Calculated properties

Calculations on C₁₀H₁₆N₂O₃Te₄ (C2/c) with r²SCAN+D3(BJ) yield an electron effective mass of 3.92 m₀.

Calculations on CsBe₄Bi₃ (P4/mmm) with r²SCAN yield a volumetric mass density of 6.566 g/cm³, a mean NN distance of 2.740 angstrom, a unit-cell parameter a of 4.202 angstrom, a unit-cell parameter c of 11.40 angstrom and a mean first-shell distance at the Bi site of 2.611 angstrom.

With HSE06+D3(BJ), we obtain for NbVSe₄ (Pm) a net magnetization of 0.33 μ_B/atom.

Calculations on HfNbCoGe₂ (C2/m) (+2% biaxial strain in the (001) plane) with OFR2 yield a density of electronic states g(E) within roughly 0.2 eV on either side of the Fermi level of 0.571 states/eV per atom.

Calculations on TbYIn2Al4 (P4/mmm) with GGA-PBEsol yield a net magnetization of 0.72 μ_B/atom.

Calculations on TiCrIr6 (P4/mmm) with GGA-PBEsol yield a net magnetization of 0.07 μ_B/atom.

With GAM, we obtain for Ba₆SbP₅ (P31m) a formation energy from the elements of -0.66 eV/atom.

With GGA-PBEsol, we obtain for Ca₂HfZr₃Ir₄ (C222) a formation energy from the elements of -0.65 eV/atom.

With PET-OMat-S (machine-learned potential), we obtain for In₃Al₅As₃Sb₅ (R3m) (on the lattice of Ga3Al5As3Sb5) a stiffness matrix element C44 of 22.17 GPa, a ν_VRH of 0.337, a longitudinal sound velocity v_l (polycrystalline) of 4.484 km s⁻¹, a polycrystalline shear wave velocity of 2.222 km s⁻¹ and a Debye temperature from elastic wave velocities of 245.5 K.

Calculations on Hf5Ru3 (P4/mmm) with HSE yield a density of electronic states g(E) within roughly 0.2 eV on either side of the Fermi level of 0.486 states/eV per atom, a G_Hill of 95.72 GPa, a polycrystalline Young's modulus (Hill) of 242.4 GPa, a stiffness matrix element C11 of 355.9 GPa, a stiffness matrix element C12 of 83.54 GPa and a stiffness matrix element C13 of 99.31 GPa.

Calculations on hafnium titanate (P-42₁m) (+1% biaxial strain in the (001) plane, other dimensions held) with DFT-LDA (remark: doubtful) yield an electron effective mass of 3.16 m₀.

With WC, we obtain for RbNaMnH₆ (F-43m) (on the lattice of KNaMnH6) (remark: doubtful) a reciprocal of the direction-averaged inverse hole effective mass of 1.591 m₀.